According to ωB97M-V//ωB97X-D3(BJ), the gas-phase dissociative electron attachment e⁻ + GaMe2(tBu) → GaMe2⁻ + tBu (remark: not checked against measurements) has a 0 K thermochemical threshold energy of 1.75 eV.
At the r2SCAN-D4//ωB97X-D3(BJ) level, electron-impact cracking of AlClBr gas to AlCl⁺ + Br + 2e⁻ (remark: not checked against measurements) shows a 0 K thermochemical threshold energy of 11.67 eV.
According to PBE0-D3(BJ)//ωB97X-D3(BJ), the gas-phase ion-pair formation e⁻ + AlCl2(SMe) → AlCl2⁺ + SMe⁻ + e⁻ (remark: not checked against measurements) has a 0 K thermochemical threshold energy of 9.89 eV.
According to ωB97M-V//ωB97X-D3(BJ), the dissociative attachment of a free electron to ZrClBr2 (gas phase, products ZrClBr⁻ and Br) (remark: not checked against measurements; a ground state's spin is unsure) has a 0 K thermochemical threshold energy of 2.90 eV.
At the CCSD(T)//ωB97X-D3(BJ) level, the gas-phase dissociative ionization e⁻ + SnH2(thf) → SnH2⁺ (as loosely held pieces) + THF + 2 e⁻ (thf: tetrahydrofuran) (remark: not checked against measurements) shows a 0 K thermochemical threshold energy of 8.49 eV.
At the ωB97M-V//ωB97X-D3(BJ) level, the gas-phase dissociative ionization e⁻ + PH2(SiMe3) → PH(SiMe3)⁺ (rearranged) + H + 2 e⁻ (remark: not checked against measurements) shows a 0 K thermochemical threshold energy of 10.54 eV.
According to B2GP-PLYP-D3(BJ)//ωB97X-D3(BJ), the gas-phase dissociative ionization e⁻ + PH2(NEtMe) → PH(NEtMe)⁺ + H + 2 e⁻ (remark: not checked against measurements) has a 0 K thermochemical threshold energy of 9.56 eV.
According to CCSD(T)//ωB97X-D3(BJ), the gas-phase dissociative ionization e⁻ + ZnPh → Zn + Ph⁺ + 2 e⁻ (remark: not checked against measurements) has a 0 K thermochemical threshold energy of 9.43 eV.
At the ωB97M-V//ωB97X-D3(BJ) level, the gas-phase dissociative ionization e⁻ + c-C4H6F2 → C4H6F (SMILES F[C]1CCC1) + F⁺ + 2 e⁻ (parent molecule: 1,1-difluorocyclobutane) shows a 0 K thermochemical threshold energy of 22.70 eV.
According to CCSD(T)//ωB97X-D3(BJ), the dissociative attachment of a free electron to GaClI2 (gas phase, products GaI2⁻ and Cl) (remark: not checked against measurements) has a 0 K thermochemical threshold energy of 0.81 eV.
According to B2GP-PLYP-D3(BJ)//ωB97X-D3(BJ), the gas-phase dissociative ionization e⁻ + In(tBu)2 → In(tBu)⁺ + tBu + 2 e⁻ (remark: not checked against measurements) has a 0 K thermochemical threshold energy of 7.04 eV.
At the B2GP-PLYP-D3(BJ)//ωB97X-D3(BJ) level, the gas-phase dissociative electron attachment e⁻ + SiCp → Si + Cp⁻ (remark: not checked against measurements) shows a 0 K thermochemical threshold energy of 1.22 eV.